| formula | symmetry | method | result |
|---|---|---|---|
| Cs5U2S4AtCl8 | Immm | r2SCAN+rVV10 | U spin moment magnitude (with SOC) 1.76 Bohr magnetons |
| TlNpGeO$_{5}$ | C2/c, #15 | DFT (r2SCAN) | Np spin moment magnitude (with SOC) 1.68 Bohr magnetons |
| Na2Ca3NpS6 | C2/m | DFT (r2SCAN) | Np spin moment magnitude (with SOC) 2.79 Bohr magnetons |
| K$_{3}$ZrIr$_{2}$O$_{9}$ | P6$_{3}$/mmc, #194 | DFT (r2SCAN) | Ir spin moment magnitude (with SOC) 0.68 Bohr magnetons |
| RbInPaCl6 | P-31c | r2SCAN+rVV10 | Pa spin moment magnitude (with SOC) 0.86 Bohr magnetons; total spin magnetization with SOC 0.93 μB per formula unit |
| Rb2PuAs2O6 | P-3m1 | r2SCAN+U | Pu spin moment magnitude (with SOC) 3.41 Bohr magnetons |
| ScMnPt$_{2}$ | I4/mmm, #139 | DFT (r2SCAN) | Mn spin moment magnitude (with SOC) 4.15 Bohr magnetons; Pt spin moment magnitude (with SOC) 0.16 Bohr magnetons; total spin magnetization with SOC 4.49 μB per formula unit |
| Ni6ZnSn | P-6m2 | DFT (r2SCAN) | Ni spin moment magnitude (with SOC) 0.38 Bohr magnetons |